Computed values

Task: estimate the r2SCAN meta-GGA result for monoclinic Au3Pd8 [No. 12].
Answer: unit cell dimension a 8.901 angstrom, unit-cell parameter b 3.951 angstrom, c-axis length 10.12 angstrom, density ρ 13.95 g/cm3, mean nearest-neighbour distance 2.795 angstrom and ∠(a, c) of the conventional cell 105.1 deg

Task: estimate the BEEF-vdW result for a sheet of TiSe2 (titanium diselenide).
Answer: calculated highest occupied to lowest unoccupied eigenvalue gap 0.000 eV

Task: estimate the r2SCAN meta-GGA result for monoclinic Sn2Pd3Au2 [No. 12].
Answer: shortest interatomic contact 2.722 angstrom

Q: What does r2SCAN meta-GGA give for a neutral cobalt antisite on the hafnium site (CoHf) in tetragonal CoRh2Hf [No. 123] (vs. pure elements, 32 atoms/cell)?
A: The defect formation energy is 3.08 eV.

Task: estimate the PET-OMat-S (machine-learned potential) result for a neutral aluminum antisite on the tantalum site (AlTa) (site 2 of 2) in monoclinic AlMoTa2N2 [No. 11] (vs. pure elements, 24 atoms/cell).
Answer: defect formation energy 0.58 eV

Task: estimate the DFT-LDA result for the (010) surface of MgCdS2 [Pmc21] (14.1 Å film) (remark: doubtful: it includes the strain energy of another functional's geometry).
Answer: surface energy σ 0.52 J m-2

Q: What does HISS give for the (10-10) face of rhombohedral ZnAgAu2 [No. 166] (8.4 Å thick film) (remark: doubtful: it includes the strain energy of another functional's geometry)?
A: The surface energy σ is 0.90 J m-2.

Q: What does r2SCAN+SOC give for the (311) face of cubic AlY3 [No. 221] (8.5 Å thick film)?
A: The electron work function is 3.14 eV.

Task: estimate the BEEF-vdW result for the (100) face of monoclinic Mo4W2Ta2Ti [No. 12] (6.4 Å thick film).
Answer: density of states within about 0.2 eV of the Fermi energy 0.910 states/eV per atom

Task: estimate the DFT (PBEsol) result for rhombohedral ZnPt2RhSc4 [No. 166].
Answer: bulk elastic modulus 133 GPa

Task: estimate the r2SCAN+D3(BJ) result for a neutral copper-site vacancy (VCu) in rhombohedral SnCu3Cs2F12 [No. 166] (vs. pure elements, 36 atoms/cell) (remark: not the ground state; doubtful: it includes the strain energy of another functional's geometry).
Answer: defect formation energy 4.13 eV

Task: estimate the HSE06 hybrid DFT result for the (110) face of orthorhombic NbK3Se2Te2 [No. 42] (12.1 Å thick film).
Answer: calculated band gap Eg 2.16 eV

Q: What does DD-r2SCANH give for a gallium-for-magnesium substitution (GaMg) in cubic MgO (magnesia) [No. 225] (doped with 6.25% gallium) (remark: doubtful)?
A: The total magnetization of the cell is 1 μB and the maximum site-projected spin moment is 0.441 μB.

Q: What does PBEsol+U give for monoclinic barium orthotitanate?
A: The calculated max. energy gap near EF is 4.214 eV and the calculated highest occupied to lowest unoccupied eigenvalue gap is 4.214 eV.

Task: estimate the DFT (PBEsol) result for a neutral germanium-site vacancy (VGe) in triclinic CsGeBrI2 [No. 1] (calculated in a cell of 30 atoms).
Answer: mean outward relaxation of the nearest neighbours around the defect 0.139 angstrom and maximum displacement of a host atom from its unrelaxed position 0.478 angstrom

Q: What does HSE06 hybrid DFT give for a gallium-for-silver substitution (GaAg) in φ-In2Ag [No. 140] (1 in every 8 substituted)?
A: The substitutional energy is 0.17 eV.